Calculated properties

Formula & Space group & Case & Theory & Remark & Result \\
\hline
AlN(10-10), with one NH2 on each top Al and one H on each top N & - & reaction N-AlMe(OiPr)* + H → N-Al(OiPr)* + CH4 (ligand's removal by a hydrogen atom; following N-H* + AlMe2(OiPr) → N-AlMe(OiPr)* + CH4; the grafted Al is bonded to one N and one NH2 of the surface), 0.93 nm² cell & RPBE//r2SCAN+rVV10 & not checked against measurements & adsorption energy before reaction (negative if bound) -0.04 eV; energy change on going from the separated reactants to the separated products -1.77 eV; ΔE_rxn from the separated reactants to the adsorbed products, prior to desorption -1.63 eV; E_des (product) -0.13 eV \\
amorphous phase of In-Ga-Zn-O with 1:3:2 cation stoichiometry & - & O atom (neighbours Ga at 1.82 Å (which has 3 O), Zn at 2.01 Å (5 O), In at 2.18 Å (6 O), Zn at 2.47 Å (5 O); 2.62 Å from the defect) at an O vacancy holding two H (charge +1; as one H on metal and a hydroxyl; the missing O was bonded to 2 Ga and 2 Zn; nearest metals Zn at 1.7 Å, Ga at 1.9 Å, Ga at 2.3 Å, Zn at 2.5 Å and Ga at 3.4 Å) & HSE06 on r2SCAN geometries & a learned potential made the glass; it may ionize in a larger cell; this form is never the stable one in HSE06 & s-orbital spin population in the atom's PAW sphere 0.007 electrons; n_p↑ − n_p↓ within the atomic PAW sphere 0.046 electrons \\
bcc-W(110)/F/bcc-W(110) with an interfacial F areal density of 12.3 nm⁻² & - & layers listed bottom to top, close-packed directions aligned & r2SCAN + Landauer transport & this method missed its lab check on sharp joins of pure metals; an idealized interface & specific resistance 3.13 fΩ m²; mean electron reflectivity 71.5 %; Landauer–Büttiker conductance per unit area 0.2284 ×10¹⁵ S/m² \\
h-BN & P63/mmc & Er on B's site & DD-RSH-CAM & - & no-phonon line energy for electron trapping by the defect in charge state +1 5.45 eV; relaxation energy for electron capture in charge state +1 0.79 eV; average phonon energy for electron capture in charge state +1 117 meV; classical electron capture barrier ΔE_b (initial charge +1) 6.86 eV; emission maximum assuming radiative electron capture by a center of charge +1 4.66 eV; free-to-bound emission linewidth at room temperature (electron capture in charge state +1) 0.73 eV \\
gas-phase reaction Ir(MeCp)(chd) + H2 → IrH(chd) + MeCpH & - & chd: 1,3-cyclohexadiene & PBE0-D3(BJ) & not checked against measurements & heat of reaction at 298 K (ΔH, negative if exothermic) 244.8 kJ/mol; ΔS(298 K, 1 bar) for the reaction 79 J/(mol K) \\
Ir & Fm3̄m & free-standing (110) slab, 1.09 nm thick,, 8 ML, T = 300 K, I ∥ [11̄0], atomic-sphere projection & DFT (r2SCAN) & a lower magnetic state may have been missed; magnetic here, unlike the bulk, perhaps spuriously; functionals differ widely on its moments & fraction of the ballistic conductance carried by layer 1 from the top 15.8 %; fraction of the ballistic conductance carried by layer 2 from the top 13.7 %; fraction of the ballistic conductance carried by layer 3 from the top 9.9 %; fraction of the ballistic conductance carried by layer 4 from the top 10.6 % \\
the aqueous reaction HF + H8O7Si5 (SMILES O[Si]12O[SiH2]O[SiH](O[SiH2]O1)O[SiH2]O2) → H9FO7Si5 (SMILES O[SiH2]O[SiH]1O[SiH2]O[Si](O)(F)O[SiH2]O1) & - & undissociated molecules at 1 mol/L in pure water, no explicit solvent & LC-ωPBE-D3(BJ)/SMD//B3LYP-D4 & checked against only a few measurements; the continuum hydrates HF too weakly & ΔG at 25 °C -9.3 kJ/mol \\
Zr(NMe2)4 adsorbed on TiN(111), with a full layer of NH in the places of the next N & - & molecularly adsorbed at 0.68 per nm² & r2SCAN+rVV10 & an idealized termination & surface preparation energy (distortion to the adsorption geometry) 0.03 eV; molecular deformation energy on adsorption 0.13 eV; adsorbate-surface interaction energy E_int at the adsorbed geometry -1.05 eV; nonlocal correlation contribution to the adsorption energy (dispersion) -0.75 eV \\
amorphous phase of In-Ga-Zn-O with 1:3:6 cation stoichiometry & - & O atom (neighbours Zn at 1.88 Å (which has 3 O), Ga at 1.97 Å (4 O), Zn at 2.04 Å (4 O), Zn at 2.07 Å (4 O); 2.38 Å from the defect) at an O vacancy (charge +2; the missing O was bonded to 1 Ga and 3 Zn; nearest metals Ga at 2.1 Å, Zn at 2.4 Å, Zn at 2.4 Å, Zn at 2.6 Å and Zn at 2.9 Å), spectrum broadened by 1 eV, photon energies calibrated using the experimental ZnO peak & r2SCAN with a full core hole & such values missed their lab check; a learned potential made the glass; includes a lasting rearrangement of the glass & oxygen K-edge XAS onset (0.25 Mb cross-section threshold) 532.54 eV; O K-edge XAS intensity-weighted average energy (IWAE, 528–548 eV) 538.40 eV; X-ray absorption peak energy E_p (O K edge, 1st of 2 peaks) 534.3 eV; O K-edge photoabsorption peak location (no. 2 of 2) 536.8 eV \\
Ru2B3 & P63/mmc & averaged over orientations, single crystal with fully diffuse surfaces & r2SCAN + a Boltzmann size-effect model & not checked against measurements; its bulk resistivity comes from a calculation that missed its lab check & 295 K resistivity of a square nanowire, 5 nm × 5 nm cross-section 37.9 micro-ohm cm; 295 K resistivity of a square nanowire, 10 nm × 10 nm cross-section 21.7 micro-ohm cm; 295 K resistivity of a square nanowire, 20 nm × 20 nm cross-section 13.5 micro-ohm cm; 295 K resistivity of a square nanowire, 50 nm × 50 nm cross-section 8.53 micro-ohm cm \\
clean (110) surface of molybdenum & - & B atom (in B2H5; bonded to 3 H and B, and to 2 Mo of the surface) of reacted B2H6 (split into B2H5 (on Mo) and H (on Mo)), at a coverage of 0.89/nm² & r2SCAN on r2SCAN+rVV10 geometries & other products may be lower & Bader charge on B in the ground state 1.00 e; Bader charge on B in the core-hole state, including the charge of the hole -0.57 e; ΔN_Bader of the adsorbate (core-hole state minus ground state, overestimates charge transfer) 0.87 \\
amorphous oxide of In and Zn in the atomic ratio 1:5 & - & Zn atom (bonded to 4 O; 3.50 Å from the defect) at an O vacancy (charge 0; the missing O was bonded to 4 Zn; nearest metals Zn at 1.7 Å, Zn at 1.9 Å, Zn at 2.1 Å, Zn at 2.8 Å and Zn at 2.9 Å) & HSE06 on r2SCAN geometries & such values missed their lab check; a learned potential made the glass; it may ionize in a larger cell & ⁶⁷Zn quadrupolar coupling constant C_Q -21.4 MHz \\
NiAl(110) + 26.0 O/nm² (adsorbed on the bare surface) & - & reaction H2O(g) → O(surface) + H2(g), surface area of 0.92 nm² per cell & r2SCAN+rVV10 & this method missed its lab check; a rebuilt layer, which a real surface needn't reach & mean ΔE_rxn from zero up to this coverage -1.64 eV \\
the gas-phase dissociative electron attachment e⁻ + SnH3Et → SnH3⁻ + C2H5 & - & - & r2SCAN-D4//ωB97X-D3(BJ) & not checked against measurements & thermodynamic threshold energy at 0 K 0.60 eV \\
hydroxylated HfO₂ (monoclinic) (1̄11), 2.3 terminal + 2.3 bridging OH/nm^2 & - & reaction O-H* + GaEt3 → O-GaEt2* + C2H6 (first ligand exchange), A = 1.31 nm² per surface cell & HSE06-D3(BJ)//r2SCAN+rVV10 & r2SCAN+rVV10 missed its lab check on barriers; a higher saddle may lie on the way; includes a rearrangement after desorption; other bonds change too & overall reaction barrier, maximum energy rise from any state to a subsequent state, including product desorption 0.81 eV \\
amorphous phase of In-Ga-Zn-O with 10:1:1 cation stoichiometry & - & metal atom (of those within 4 Å) whose 1s level changes most at interstitial H (charge +1) & LAK on r2SCAN geometries & such values missed their lab check; a learned potential made the glass & ⁶⁷Zn QCC magnitude (C_Q), avg. of 5 sites where the metal is Zn 23.4 MHz; min abs(C_Q) of ⁶⁷Zn over 5 sites where the atom is Zn 13.3 MHz; greatest magnitude of C_Q = e²qQ/h for ⁶⁷Zn among 5 sites where the species is Zn 36.8 MHz; 1σ variation over 5 Zn sites in the unsigned ⁶⁷Zn NMR quadrupolar coupling C_Q 9.3 MHz \\
neutral K atom interacting with a neutral Zn atom in vacuum & - & lowest state found, φ defined by V(r) = (Z_1Z_2e²/4πε_0r)φ(r) & scalar-relativistic r2SCAN & not checked against measurements & screening function of the repulsive pair potential at 3 Å 2.21e-05; screening function of the repulsive pair potential at 3.25 Å -2.82e-05 \\
Cu₂O(100) with 5.6×10¹⁴ cm⁻² bridging OH (copper native oxide model) & - & H2O adsorbed on a full inhibitor layer of butanethiol (bound by BuSH + OH* → C4H9S* + H2O; 5.6 per nm²), cell footprint 1.43 nm², gas pressure set to 10 Pa & transition-state theory on ωB97M-V//r2SCAN+rVV10 & r2SCAN+rVV10 missed its lab check on layers' densities and losses & log10(equilibrium coverage) of the molecularly adsorbed species at 250 °C, as a fraction of sites and with reactions neglected -8.0 \\
gas-phase dissociative ionization e⁻ + MoO2Cl(OMe) → MoOCl(OMe)⁺ + O + 2 e⁻ & - & - & PBE0-D3(BJ)//ωB97X-D3(BJ) & not checked against measurements & thermodynamic threshold energy at 0 K 14.31 eV \\
aqueous oxidation of the Si-Si bond of Si(OSiH3)(SiH3)(OH)-SiH3 (a cluster model of silicon with oxygen) by H2O2 & - & 3 additional explicit water molecules, 1 M etchant, stepwise oxidation, alternative to the lowest pathway found & ωB97M-V/C-PCM//B3LYP-D4 & this method missed its lab check & ΔG‡(25 °C, largest rise from reactants or any earlier minimum) 105.4 kJ/mol \\
electron attachment to an isolated MoF₄(NH₂) molecule with dissociation into neutral MoF₄ and the NH₂⁻ anion & - & - & CCSD(T)//ωB97X-D3(BJ) & not checked against measurements; some of this molecule's thresholds have a large triples correction & thermodynamic threshold energy at 0 K 2.35 eV \\
bare copper(111) & - & reaction MeSH → CH3S* + H* (by C-H scission; MeSH = methanethiol), cell footprint 0.88 nm², gas pressure set to 10 Pa & transition-state theory on rev-vdW-DF2//r2SCAN+rVV10 & this method missed its lab check on sticking probabilities; assumes that the H is carried off; with estimated vibrations & lg(r_net / s⁻¹) per site, competing pathways excluded, T = 150 °C -7.8; lg(r_net / s⁻¹) per site, competing pathways excluded, T = 250 °C -6.0; lg(r_net / s⁻¹) per site, competing pathways excluded, T = 350 °C -4.8; lg(r_net / s⁻¹) per site, competing pathways excluded, T = 450 °C -3.9 \\
atomic H adsorbed on amorphous SiO2 with 2.1 OSiMe3 and 2.1 OH per nm² & - & coverage 0.69 per nm² & r2SCAN+rVV10 & one small patch, and a learned potential made the glass; the surface is metastable, as it has a lower form; at best metastable, as a reacted form is lower in r2SCAN+rVV10 & shortest nonbonded distance from H of the adsorbed species to O of the substrate surface 2.71 Å \\
Zr(NEtMe)4 adsorbed on bare bixbyite In2O3(111) & - & molecularly adsorbed at 0.56 per nm² & rev-vdW-DF2//r2SCAN+rVV10 & not checked against measurements & adsorption energy E_ads (negative = exothermic) -2.55 eV \\